First-principles data

[optPBE-vdW] TaRh₂Ni in P4/mmm, No. 123, neutral v_{Rh}, 32-atom cell: density of states within about 0.4 eV of the Fermi level = 0.650 states/eV per atom